DFT results

Sr2NiPt3Sb4 in P-4m2 was studied in r2SCAN, where its reflectivity (450 nm) equals 37 %, its reflectivity (550 nm) equals 44 %, its reflectivity (633 nm) equals 50 % and its reflectivity (650 nm) equals 51 %. Within r2SCAN, Ti6MnFe5 in Cmmm is found to have a reflectivity (450 nm) of 62 %, a reflectivity (550 nm) of 60 %, a reflectivity (633 nm) of 60 % and a reflectivity (650 nm) of 59 %. PdAuSn4 in P2_1/c was studied in r2SCAN, where its reflectivity (450 nm) equals 69 %, its reflectivity (550 nm) equals 70 %, its reflectivity (633 nm) equals 70 % and its reflectivity (650 nm) equals 69 %. Cu6AgSn in P-6m2 was studied in r2SCAN, where its reflectivity (450 nm) equals 60 %, its reflectivity (550 nm) equals 66 %, its reflectivity (633 nm) equals 80 % and its reflectivity (650 nm) equals 81 %. Within r2SCAN, PtAl4Ge in P4/mmm is found to have a reflectivity (450 nm) of 57 %, a reflectivity (550 nm) of 49 %, a reflectivity (633 nm) of 40 % and a reflectivity (650 nm) of 38 %. BaCu2S3 in Immm was studied in r2SCAN, where its reflectivity (450 nm) equals 15 %, its reflectivity (550 nm) equals 36 %, its reflectivity (633 nm) equals 36 % and its reflectivity (650 nm) equals 35 %. Pt2Cu3Zn in P2_1/m was studied in r2SCAN, where its reflectivity (450 nm) equals 53 %, its reflectivity (550 nm) equals 59 %, its reflectivity (633 nm) equals 65 % and its reflectivity (650 nm) equals 66 %. MoCr4Al in F-43m was studied in r2SCAN, where its reflectivity (450 nm) equals 63 %, its reflectivity (550 nm) equals 63 %, its reflectivity (633 nm) equals 61 % and its reflectivity (650 nm) equals 63 %.